Computed values

Formula, Symmetry, Case, Theory, Remark, Result
Al substituting for Si at the (011) twin boundary in C54 TiSi2, -, "3.53 solute atoms per nm², with a the shortest axis and c the longest", LAK + Landauer transport, the same calculation in r2SCAN missed its lab check on pure metals' clean boundaries; the solute hardly binds there; the solute's site lies off the boundary plane; may not be converged, solute-induced increase in specific grain boundary resistance 0.125 fΩ m²; resistance-area product 0.939 fΩ m²; electron reflection coefficient R (mean) 36.6 %; Landauer–Büttiker conductance per unit area 0.3899 ×10¹⁵ S/m²
pristine TiN(100), -, "reaction MoCl5 → MoCl4* + Cl* at a full inhibitor layer of pyrrole (bound by pyrrole → C4H4N* + ½ H2; 3.9 per nm²), less one molecule per cell,, simulation cell cross-section 1.78 nm²", optB88-vdW//r²SCAN+rVV10, "not checked against measurements; the inhibitors move aside, over an unknown barrier", ΔE_rxn (separated reactants → adsorbed products) -2.96 eV
gas-phase reaction Sn(NMe2)3(OH) → Sn(NMe2)2(OH) + NMe2, -, -, PBE0-D3(BJ), -, "d_reactant(Sn-N), leaving ligand 2.021 angstrom; summed Wiberg-Mayer bond order to the departing ligand 0.77; relaxed stretching force constant of the bond being broken 257 N/m; Bader fragment charge of the leaving ligand before dissociation -0.54 e; electronic dissociation energy to unrelaxed fragments 247 kJ/mol"
otherwise clean GaN(11-20), -, "reaction H2O(g) + H* → OH* + H2(g) (exchange with a surface group; the molecule's H atom bonds to the surface group's H atom, and the rest of the molecule stays on the surface) at a surface Ga atom, slab area 1.14 nm² per cell", transition-state theory on HSE06-D3(BJ)//r²SCAN+rVV10, not checked against measurements; the barrier may be largely the molecule's release from another site, log10 of the reaction rate per free site (s⁻¹) from the gas phase at 1 Torr and 700 °C 1.0; log10 of the reaction rate per free site (s⁻¹) from the gas phase at 1 Torr and 900 °C 1.3; log10 of the reaction rate per free site (s⁻¹) from the gas phase at 1 Torr and 1100 °C 1.5; common logarithm of the rate coefficient in s⁻¹ for reaction from the adsorbed state at T = 700 °C 3.9; common logarithm of the rate coefficient in s⁻¹ for reaction from the adsorbed state at T = 900 °C 5.6; common logarithm of the rate coefficient in s⁻¹ for reaction from the adsorbed state at T = 1100 °C 6.7
tetragonal rutile tin dioxide, -, "(H_i + Ga_Sn) complex, lowest-energy configuration for each charge state", HSEsol, the supercell may bias an open shell's anisotropy; not checked against measurements, "dE_f/dε_∥ ((001) biaxial strain, tension positive, charge state +1, E_F = E_VBM) 2 meV/%; rate of change of the formation energy with uniaxial-stress tensile strain along [100], q = +1, Fermi energy at the valence band edge, lowest value over orientations -22 meV/%; maximum strain derivative of the defect formation energy over orientations, uniaxial tension along [100], charge state +1, Fermi level at the VBM 23 meV/%"
rutile TiO2 supercell (16 formula units) containing 1 oxygen vacancy and 2 Al substituting for Ti, -, "lowest arrangement found, (101) film strained 50% of the way to the lattice of MoO2, space group P1, the ideal rutile cell's axes, single domain at 0 K and fixed strain", r²SCAN+rVV10 with PBEsol's Born charges and ε∞, "this method missed its lab check; the rutile cell can't hold a distortion that may lower it; for one orientation of the dopants; seems to include a switch that may be irreversible; the cell is polar, so this may be a frozen ferroelectric's response; undoped rutile TiO2 comes out much too soft", effective dielectric constant perpendicular to the film plane over a ±1 MV/cm field range 214; induced polarization along the film normal at E = 1 MV/cm (stiffer bias polarity) 10.98 μC/cm²; energy density ∫E dP on charging to 1 MV/cm in the stiffer of the two out-of-plane directions 4.88 J/cm³
hafnium oxide, "Pca21, no. 29", Ag_Hf defect, r²SCAN with HSE06 band edges, such peaks were too low in GaN, PL peak position for radiative electron capture by the -2 charge state 2.11 eV
"electron-induced cleavage of a free LaCl2(NCO) molecule into neutral LaCl2, the NCO⁺ fragment ion and 2 outgoing electrons", -, -, ωB97M-V//ωB97X-D3(BJ), not checked against measurements, thermodynamic threshold energy at 0 K 16.97 eV
a-Si4O5N2, -, "reaction Si-O + HF → Si-F + H-O of one molecule with one Si-O bond, one bond selected for low E_TS, r = 1.64 Å, θ(Si–O–Si) = 125°, nearest neighbors of attacked Si: 3 O and 1 N, of leaving O: 2 Si", PBE0-D3(BJ) on r²SCAN+rVV10 geometries, a learned potential made the glass; the attacked bond doesn't fully break, theoretical Γ-point band gap of the cell at the transition state 6.16 eV; theoretical cell bandgap at the Γ point after the reaction 6.20 eV
single boron solute atom on a substitutional site 2.1 Å below the (0001) surface of ruthenium, -, -, rev-vdW-DF2, -, Δz of B from the topmost clean-surface atoms (positive outward) -2.02 angstrom; off-site relaxation distance of boron 0.62 angstrom; shortest d(B–Ru) 2.25 angstrom; net Bader charge of B -0.01 e; maximal displacement magnitude among host atoms 0.18 angstrom
the gas-phase dissociative ionization e⁻ + Hf(NMe2)2(NEtMe) → Hf(NMe2)2⁺ + NEtMe + 2 e⁻, -, -, PBE0-D3(BJ)//ωB97X-D3(BJ), not checked against measurements, thermodynamic threshold energy at 0 K 9.34 eV
"amorphous MoO3 with 4.1 OH per nm² (a model of molybdenum's native oxide), carrying the product of Mo(CO)6 → Mo(CO)5* + CO", -, "H2 adsorbed, simulation cell cross-section 1.46 nm²", rev-vdW-DF2//r²SCAN+rVV10, not checked against measurements; one patch of a glass that a learned potential made; the precursor's own reaction is doubtful, molecular adsorption energy (negative if bound) -0.12 eV